Simulation summary

Formula  Space group  Functional  Result  experiment
Pa₂VO₆  No. 12  r²SCAN  net spin moment 0.00 μB/atom  -
ScMoI₂Cl₄  No. 51  r²SCAN+U  ΔHf -1.54 eV/atom  -
TaNi₃  No. 194  r²SCAN  ρ 12.37 g/cm^3; signed distance to the hull of all other phases (positive above) 20 meV per atom; crystal binding energy relative to isolated atoms 5.80 eV/atom; electronic DOS g(EF) 0.55 per eV per atom  -
U₂Os₂Ir  No. 63  r²SCAN  ΔHf -0.20 eV/atom  -
BaCrRuH₆  No. 15  r²SCAN  atomic volume 13.4 Å3/atom  -
Mg₅TeO₆(TeO₃)₂  No. 143  a learned potential, harmonic, on a structure that the potential relaxed and DFT didn't  wavenumber of the lowest-lying q = 0 optical phonon computed with an ML potential (negative for an unstable mode) 70 1/cm; ω_max(Γ) (MLIP, no LO-TO splitting) 835 1/cm; MLIP-predicted frequency of the softest cell-doubling mode (negative for an unstable mode) 17 1/cm; frequency of the most unstable phonon mode with a machine-learned interatomic potential (negative, or 0 if all modes are stable) 0 1/cm; upper limit of the phonon spectrum predicted by an ML potential 846 1/cm; MLIP-predicted mean phonon wavenumber 400 1/cm  -
Cd3TeO6  P21/c  GGA-PBE  atomic volume 13.1 Å3/atom  -
CuNiO2  C2/c  r²SCAN  ρ 6.80 g/cm^3; signed distance to the hull of all other phases (positive above) 37 meV per atom; crystal binding energy relative to isolated atoms 4.48 eV/atom  -
K₂ThP₂  No. 164  r²SCAN+rVV10  net spin moment 0.00 μB/atom  -
LiBeBO₃  No. 176  r²SCAN  net spin moment 0.00 μB/atom  -
Sr₂CaBr₆  No. 58  r²SCAN  ρ 3.52 g/cm^3; signed distance to the hull of all other phases (positive above) 23 meV per atom; crystal binding energy relative to isolated atoms 3.88 eV/atom  -
LuNi₂Bi  No. 225  r²SCAN  ρ 12.24 g/cm^3; signed distance to the hull of all other phases (positive above) 277 meV per atom; crystal binding energy relative to isolated atoms 4.22 eV/atom; electronic DOS g(EF) 0.43 per eV per atom  -
Rb2TiVCl6  P-3m1  r²SCAN+U+rVV10  atomic volume 26.0 Å3/atom  -
TlPbLaSe₆  No. 97  r²SCAN  ρ 6.64 g/cm^3; signed distance to the hull of all other phases (positive above) 53 meV per atom; crystal binding energy relative to isolated atoms 3.52 eV/atom  -
RbCdP7  P-3  r²SCAN  net spin moment 0.00 μB/atom  -
BiGeTaO₆  No. 2  r²SCAN+rVV10  ΔHf -2.25 eV/atom  -
Cs₄BaBr₆  No. 167  r²SCAN+rVV10  ΔHf -2.15 eV/atom  -
BaZn(CO₃)₂  No. 167  r²SCAN  ρ 4.32 g/cm^3; signed distance to the hull of all other phases (positive above) 23 meV per atom; crystal binding energy relative to isolated atoms 5.57 eV/atom  -
LiTaFe₂H₆  No. 225  r²SCAN  rigidity modulus 70 GPa; Young's modulus of elasticity 181 GPa  -
U₂N₂S  No. 164  r²SCAN  largest atomic magnetic moment 1.51 μB; μ0M 0.00 T; spin polarization ratio at the Fermi energy (absolute value) 0.0 %; lowest energy among non-FM spin configurations, referenced to FM -10 meV per magnetic atom  ordered moment = 1.3 μB (for U, 4.2 K)
TlPdF3  Pm-3m  HSE  calculated bandgap 3.44 eV  -
Ga(OH)F₂  No. 1  r²SCAN+rVV10  bulk elastic modulus 69 GPa  -
BNT  No. 99  HSE  calculated lowest direct bandgap 3.92 eV  Na0.5Bi0.5TiO3 (alloy, R3c): optical gap = 3.03 eV (ceramic, UV-visible)
Sr2LaOsO6  P21/c  r²SCAN  ρ 6.74 g/cm^3; crystal binding energy relative to isolated atoms 5.92 eV/atom  -